[DFT (r2SCAN)] Pd2AuAgSn4 in P2/m, neutral gold-on-palladium antisite defect (AuPd) (next to 2 Au and 6 Sn), 32-atom host supercell: mean outward shift of the defect site's first shell of neighbours = 0.057 Å, largest shift of a host atom = 0.097 Å